First-principles data

Compound & Space group & System & Method & Remark & Substitutional energy [eV] \\
\hline
κ-Mo$_{4}$O$_{3}$Zr$_{9}$ & - & $\mathrm{Ta_{Zr}}$ (14-fold site), 1 of 18 replaced & r2SCAN+D3(BJ)-ATM & - & 0.75 \\
Ag$_{11}$Sr$_{3}$ & No. 12 & $\mathrm{Ca_{Sr}}$ (16-fold site), 1 of 6 replaced & PBEsol & - & 0.00 \\
Cu2ZnIn2S5 & P1 & Tl substituting for In (site 1 of 2), 1 in 8 & TM & doubtful: it includes the strain energy of another functional's geometry & 1.17 \\
GeLa$_{6}$S$_{2}$Te$_{3}$ & No. 12 & $\mathrm{P_{Te}}$ (site 2 of 2), 1 of 9 replaced & LDA & doubtful: it includes the strain energy of another functional's geometry & 0.36 \\
LiNbO$_{2}$ & No. 160 & $\mathrm{Ti_{Nb}}$, 1 of 13 replaced & SOGGA & doubtful: it includes the strain energy of another functional's geometry & -0.58 \\
BaIrO$_{3}$ & No. 15 & $\mathrm{Bi_{Ba}}$ (10-fold site), 1 of 6 replaced & HSE06 & - & 4.07 \\
In3Ga5Se4S4 & P3m1 & Bi substituting for Se (site 4 of 4), 1 in 12 & vdW-DF-C09 & doubtful: it includes the strain energy of another functional's geometry & 2.31 \\
sphalerite TeZn & - & $\mathrm{Be_{Zn}}$, 1 of 16 replaced & MACE-MPA-0+D3(BJ) (machine-learned potential) & - & 0.28 \\
w-BN & No. 186 & $\mathrm{As_{N}}$, 1 of 36 replaced & LDA & doubtful: it includes the strain energy of another functional's geometry & 10.32 \\
TiMo2TaSe8 & Pmm2 & Bi substituting for Mo (site 2 of 2), 1 in 8 & r2SCAN+rVV10 & - & 2.85 \\
AsNbPTa & No. 9 & $\mathrm{Pb_{As}}$ (site 1 of 2), 1 of 8 replaced & HSE06 & - & 3.61 \\
Ba$_{4}$Ge$_{2}$O & No. 11 & $\mathrm{Pb_{Ge}}$ (site 1 of 2), 1 of 8 replaced & r2SCAN & - & -0.21 \\
Al$_{2}$As$_{6}$Ga$_{5}$Sb & No. 160 & $\mathrm{Mg_{Al}}$ (next to 4 As), 1 of 6 replaced & r2SCAN & - & 0.60 \\
In5Ga3Se8 & P3m1 & Zn substituting for In (site 5 of 5), 1 in 15 & r2SCAN+D3(BJ) & - & 0.83 \\
Cd$_{6}$S$_{4}$SeTe & No. 1 & $\mathrm{Zn_{Cd}}$ (next to 3 S and 1 Se), 1 of 24 replaced & HSE06 & - & -0.08 \\
Cr$_{2}$NiO$_{6}$Ti & No. 146 & $\mathrm{Bi_{Ti}}$, 1 of 4 replaced & AM05 & doubtful: it includes the strain energy of another functional's geometry & 7.25 \\